First-principles data

Zr3AlN2 [#194], Zr-site Sn (6-fold site), on 1 of 24 sublattice sites by r2SCAN+SOC (remark: doubtful: the cell's symmetry or starting geometry may have kept it from a lower structure) -> density of states N(E) averaged over approximately E_F ± 0.4 eV 0.434 states/eV per atom
ordered Ta0.5Nb0.5 [#166] by MACE-MPA-0 (machine-learned potential) -> enthalpy of formation 0.16 eV per atom
GaAl6Sb7 [#160], neutral vacant Sb site (site 2 of 7), cell size N_atoms = 42 by HISS -> theoretical electronic gap between occupied and empty levels 0.000 eV
BeZnSnGeP4 [#82] by HSE06 -> cell volume per atom 19.9 Å³ per atom
CaCuO2(110) surface [#65], t_film = 8.1 Å by PBEsol -> WF 5.84 eV
boron nitride [#187], B-site Au (site 1 of 2), Au doping level: 12.5% by DSH (remark: doubtful) -> net spin magnetisation per cell 0.222 Bohr magnetons, highest spin magnetic moment among all atomic sites 0.044 Bohr magnetons
In3As2Sb(110) surface [#36], t_film = 13.0 Å by r2SCAN+D3(BJ) -> theoretical band gap 1.01 eV
Nb2WGe6 [#21] by PET-OMAD-S (machine-learned potential) -> θ_D from elastic constants 439.2 K
MgAlGaO4 [#8] by r²SCAN -> mass per unit volume 4.483 g/cc, mean distance to the closest neighbouring atom 1.896 Å, unit cell dimension a 10.04 Å, lattice constant b 5.762 Å, unit-cell parameter c 5.790 Å, lattice angle β of the conventional cell 125.1 °
La3Ag2Al7 [R-3m], neutral Al vacancy (6-fold site), 48-atom cell by r2SCAN+D4 -> density of states N(E) averaged over approximately E_F ± 0.4 eV 0.427 states/eV per atom
C15 TaV2 [#227], vanadium-site Au, on 1 of 16 sublattice sites by PBEsol -> energy of substitution -0.91 eV
K2CdSn [#63], neutral vacant Cd site, 32-site supercell, all Δμ = 0 relative to the elemental phases by r2SCAN+D3(BJ) -> E_form 1.44 eV
Ge3Bi2Te6 [#8], Te-site I (site 4 of 6), on 1 of 18 sublattice sites by rVV10 -> density of states N(E) averaged over approximately E_F ± 0.4 eV 0.400 states/eV per atom
Cs2Rh2NiS4 [#69] by r²SCAN (remark: doubtful) -> lowest optical phonon frequency at Γ (imaginary shown as negative) 54.60 cm⁻¹
Ba8AuN2 [#2] by PBEsol -> density of states N(E) averaged over approximately E_F ± 0.4 eV 0.928 states/eV per atom
Si3Ge2Sn(100) surface [#119], 6.0 Å layer with hydrogen surface passivation by r²SCAN -> surface energy γ relative to the bulk crystal and gas-phase H2 0.226 J/m^2
Ta8CuAuGa2 [#89] by vdW-DF2 -> theoretical band gap 0.00 eV
Sn2Si7C [#160], neutral vacant Sn site (next to 3 C and 1 Si), cell size N_atoms = 40 by r²SCAN -> density of states N(E) averaged over approximately E_F ± 0.4 eV 0.164 states/eV per atom
Rh [Fm-3m] by r²SCAN -> unit cell dimension a 3.800 Å [measured: a = 3.803 Å (fcc, 293 K)]
CoFCl, neutral vacant Co site in a sheet, cell size N_atoms = 36 by HSE06 (remark: doubtful) -> ionization potential 7.20 eV
Sb4Te3 [#166], Sb-site Al (6-fold site), on 1 of 16 sublattice sites by PET-OMAD-S (machine-learned potential) (remark: doubtful: it relaxed to a cell whose proportions differ from the given one's by over 8%) -> energy of substitution -0.43 eV
Cd2OS [#156], neutral vacant S site, cell size N_atoms = 36 by PBEsol -> theoretical width of the largest electronic gap close to E_F 0.362 eV, theoretical electronic gap between occupied and empty levels 0.362 eV
YbNi4Cd [F-43m], Cu substituting for Ni, 1 in 16 by PBEsol (remark: doubtful) -> density of states N(E) averaged over approximately E_F ± 0.4 eV 2.854 states/eV per atom, degree of spin polarisation around E_F -17.70 %, net spin magnetisation per cell 1.953 Bohr magnetons
PbF3(001) surface [#225], t_film = 4.5 Å by r²SCAN -> ionization potential 8.60 eV
ordered Ta0.5Nb0.5P [#7], P-site Sb (next to 1 Nb and 5 Ta), on 1 of 16 sublattice sites by r²SCAN -> unit cell dimension a 4.750 Å, lattice constant b 9.495 Å, unit-cell parameter c 6.210 Å, average distance from the impurity site to the 6 nearest atoms 2.680 Å, volume change per atom 2.088 %
Rh5NiS8 [#119], neutral antisite Ni on the S sublattice (next to 1 Ni and 3 Rh), 28-site supercell, all Δμ = 0 relative to the elemental phases by MACE-MPA-0 (machine-learned potential) -> E_form 2.62 eV
Cs2SrSn2S4 [#12] by r²SCAN -> electron band mass 0.45 m0
PtSCl2 [P-1] by HSE06 -> theoretical band gap 2.97 eV
hexagonal palladium monotelluride, neutral vacant Pd site, cell size N_atoms = 32 by r²SCAN -> average outward relaxation of the first-neighbor shell around the defect -0.011 Å, maximum change in position of a host atom 0.113 Å
ReAl12(001) surface [#204], t_film = 11.2 Å by LDA (remark: doubtful: it includes the strain energy of another functional's geometry) -> γ_surf 1.40 J/m^2
TiNb2Sb [#131], Sb-site Pb, on 1 of 8 sublattice sites by PBEsol -> density of states N(E) averaged over approximately E_F ± 0.4 eV 1.096 states/eV per atom
Lu2Cu2Co2As3P [#5] by PBEsol -> cell volume per atom 15.0 Å³ per atom